PBE0-D3(BJ)//ωB97X-D3(BJ) (ωB97X-V for some structures) run on exchange reaction WF6(g) + BH3(g) → WHF5(g) + BH2F(g) (remark: not checked against measurements) finished: H(TS) − ΣH(isolated starting reactants) at 298 K for step 2 of 2 on the singlet path = 16.2 kJ mol⁻¹
PBEsol on r²SCAN geometries run on initially bare α-quartz SiO2(0001), closed by siloxane bridges, then modified (added HF: 0.7 per nm²), recoil ejection of F from the surface, topmost F, bonded to 1 surface Si atom, initial velocity along the outward normal, 1.44 nm² supercell, T = 0 K (remark: not checked against measurements) finished: neutral F removal energy at frozen geometry = 7.38 eV